Calculated properties

Formula; System; Theory; Remark; Result
amorphous Ga-Zn oxide (Ga:Zn = 2:1); "Zn atom (bonded to 4 O; 2.63 Å from the defect) at an O vacancy with one H 3.5 Å away (charge -1; as H on metal; the missing O was bonded to 2 Ga and 1 Zn; the metals nearest to the vacant site are Ga at 1.3 Å, Ga at 1.8 Å, Zn at 2.1 Å, Ga at 3.2 Å and Ga at 3.5 Å)"; r2SCAN; "not checked against measurements; a learned potential made the glass; metals trap two of the electrons; without the cell's charged background, about 0.2 eV higher per unit of positive charge; with the core hole its sign may differ"; "initial-state Zn 1s core-level shift (CLS) from the mean Zn binding energy in the defect-free film 0.01 eV; change in the atom's initial-state Zn 1s binding energy on introducing the defect -0.02 eV"
a-In₂O₃; "In atom (bonded to 5 O; 3.99 Å from the defect) at an O vacancy (charge 0; the missing O was bonded to 4 In; nearest metals In at 1.7 Å, In at 2.2 Å, In at 2.3 Å, In at 2.6 Å and In at 3.8 Å)"; r2SCAN; "not checked against measurements; a learned potential made the glass; it may ionize in a larger cell; includes a lasting rearrangement of the glass; with the core hole its sign may differ"; "initial-state In 1s core-level shift (CLS) from the mean In binding energy in the defect-free film 0.04 eV; change in the atom's initial-state In 1s binding energy on introducing the defect -0.06 eV"